First-principles data

BaCoOSe in Cmcm, #63 | WC | N(E) within ~0.2 eV of EF: 0.561 states/eV per atom | spin polarisation of the electronic states near the Fermi level: -70.89 % | max. atomic spin moment ms: 2.117 Bohr magnetons
A15 V3Ge in Pm-3n, -4.5% biaxial strain in the (001) plane | DFT-LDA | N(E) within ~0.2 eV of EF: 0.902 states/eV per atom | mean in-plane stress (negative in compression): -17.58 GPa
WTaCuAl5 in P4/mmm, #123 | GGA-PBE | N(E) within ~0.2 eV of EF: 0.381 states/eV per atom
TiCrN2 in R-3m, #166 | r2SCAN+rVV10 (remark: doubtful) | N(E) within ~0.2 eV of EF: 0.255 states/eV per atom | avg. Fermi velocity vF: 4.867 10⁵ m/s | spin polarisation of the electronic states near the Fermi level: -74.43 % | max. atomic spin moment ms: 2.570 Bohr magnetons